1. Sm(NH₂SO₃)₃·2H₂O (space group P1̄, triclinic): r2SCAN+rVV10 (remark: 4f levels left out) E_exf per unit area 28.5 meV Å⁻², exfoliation energy 36 meV/atom, interlayer binding energy without relaxation of the isolated layer 39.0 meV Å⁻², monolayer ionization potential 7.18 eV